Computed values

| crystal | case | method | remark | result |
|---|---|---|---|---|
| one hydrogen atom at an oxygen vacancy site in a-InGaZnO4 (cooling rate of 3 K/ps) | site mean | HISS | a learned potential made the glass; not checked against measurements | reaction energy per H of filling the vacancy from H2 gas (negative if favourable) (charge 0 when empty and +1 when filled, Fermi level at the conduction band minimum) -0.16 eV; reaction energy per H of filling the vacancy from H2 gas (negative if favourable) (charge +2 when empty and +1 when filled, Fermi level at the conduction band minimum) -1.15 eV |
| an O vacancy holding two H in amorphous In-Zn oxide (In:Zn = 1:2) | mean over sites | HISS | a learned potential made the glass; not checked against measurements | reaction energy per H of filling the vacancy from H2 gas (negative if favourable) (charge 0 when empty and 0 when filled, Fermi level at the conduction band minimum) 0.26 eV; reaction energy per H of filling the vacancy from H2 gas (negative if favourable) (charge +2 when empty and 0 when filled, Fermi level at the conduction band minimum) -0.25 eV |
| H at an O vacancy site in amorphous Ga Zn oxide with Ga and Zn in the atomic ratio 5:1 | average of 15 sites, each coordinated by 3 Ga | HSE06 hybrid DFT | a learned potential made the glass; not checked against measurements | reaction energy per H of filling the vacancy from H2 gas (negative if favourable) (charge 0 when empty and +1 when filled, Fermi level at the conduction band minimum) 0.43 eV |
| H_O (one H on an O site) in amorphous In-Ga-Zn oxide with In:Ga:Zn = 2:1:1 | mean over 3 sites with 1 In + 1 Ga + 1 Zn around the site | HSE06 hybrid DFT | a learned potential made the glass; not checked against measurements | reaction energy per H of filling the vacancy from H2 gas (negative if favourable) (charge 0 when empty and +1 when filled, Fermi level at the conduction band minimum) -0.53 eV; reaction energy per H of filling the vacancy from H2 gas (negative if favourable) (charge +2 when empty and +1 when filled, Fermi level at the conduction band minimum) -0.68 eV |
| H_O (one H on an O site) in amorphous In-Ga-Zn oxide with In:Ga:Zn = 3:1:2 | site mean | r2SCAN meta-GGA | a learned potential made the glass; not checked against measurements | reaction energy per H of filling the vacancy from H2 gas (negative if favourable) (charge 0 when empty and +1 when filled, Fermi level at the conduction band minimum) -0.77 eV; reaction energy per H of filling the vacancy from H2 gas (negative if favourable) (charge +2 when empty and +1 when filled, Fermi level at the conduction band minimum) -0.04 eV |
| an O vacancy holding one H in amorphous In-Ga oxide (In:Ga = 2:1) | mean over 4 sites with 2 In + 2 Ga around the site | HSE06 hybrid DFT | a learned potential made the glass; not checked against measurements | reaction energy per H of filling the vacancy from H2 gas (negative if favourable) (charge +2 when empty and +1 when filled, Fermi level at the conduction band minimum) -0.09 eV |
| two H trapped at one O vacancy in amorphous In–Ga–Zn–O with an In:Ga:Zn cation ratio of 1:1:4 | site mean | r2SCAN meta-GGA | a learned potential made the glass; not checked against measurements | reaction energy per H of filling the vacancy from H2 gas (negative if favourable) (charge 0 when empty and 0 when filled, Fermi level at the conduction band minimum) 0.02 eV; reaction energy per H of filling the vacancy from H2 gas (negative if favourable) (charge +2 when empty and 0 when filled, Fermi level at the conduction band minimum) 0.05 eV |
| H at an O vacancy site in amorphous In Zn oxide with In and Zn in the atomic ratio 1:5 | averaged over 4 sites with neighbourhood 1 In + 3 Zn | HSE06 hybrid DFT | a learned potential made the glass; not checked against measurements | reaction energy per H of filling the vacancy from H2 gas (negative if favourable) (charge 0 when empty and +1 when filled, Fermi level at the conduction band minimum) -0.60 eV; reaction energy per H of filling the vacancy from H2 gas (negative if favourable) (charge +2 when empty and +1 when filled, Fermi level at the conduction band minimum) -0.75 eV |
| H_O (one H on an O site) in amorphous In-Ga-Zn oxide with In:Ga:Zn = 2:1:3 | site mean | r2SCAN meta-GGA | a learned potential made the glass; not checked against measurements | reaction energy per H of filling the vacancy from H2 gas (negative if favourable) (charge 0 when empty and +1 when filled, Fermi level at the conduction band minimum) -0.71 eV; reaction energy per H of filling the vacancy from H2 gas (negative if favourable) (charge +2 when empty and +1 when filled, Fermi level at the conduction band minimum) -0.24 eV |
| H at an O vacancy site in amorphous Ga Zn oxide with Ga and Zn in the atomic ratio 1:2 | site mean | HSE06 (relaxed in HSE06) | a learned potential made the glass; not checked against measurements | reaction energy per H of filling the vacancy from H2 gas (negative if favourable) (charge 0 when empty and +1 when filled, Fermi level at the conduction band minimum) -0.04 eV; reaction energy per H of filling the vacancy from H2 gas (negative if favourable) (charge +2 when empty and +1 when filled, Fermi level at the conduction band minimum) -1.12 eV |
| an O vacancy holding one H in amorphous In-Zn oxide (In:Zn = 2:1) | mean over 3 sites with 4 In around the site | HSE06 hybrid DFT | a learned potential made the glass; not checked against measurements | reaction energy per H of filling the vacancy from H2 gas (negative if favourable) (charge 0 when empty and +1 when filled, Fermi level at the conduction band minimum) -0.72 eV |